amorphous InGaZnO4 quenched at 3 K/ps, O atom (bonded to 2 Ga and 1 Zn; 3.57 Å from the defect) at an O vacancy (charge 0; the missing O was bonded to 1 In, 1 Ga and 1 Zn; nearest metals Ga at 1.5 Å, Zn at 1.8 Å, In at 1.8 Å, In at 3.4 Å and Zn at 3.4 Å); r2SCAN (remark: such values missed their lab check; a learned potential made the glass); oxygen-17 quadrupolar coupling C_Q: 4.49 MHz; electric-field-gradient (EFG) asymmetry η: 0.26
amorphous In-Ga-Zn oxide (In:Ga:Zn = 1:1:2), O atom (bonded to 1 Ga and 3 Zn; 3.40 Å from the defect) at an O vacancy (charge 0; the missing O was bonded to 2 In and 2 Zn; nearest metals Zn at 1.7 Å, In at 2.2 Å, In at 2.6 Å, Zn at 3.0 Å and Ga at 3.1 Å); HSE06 on r2SCAN geometries (remark: such values missed their lab check; a learned potential made the glass); oxygen-17 quadrupolar coupling C_Q: 3.80 MHz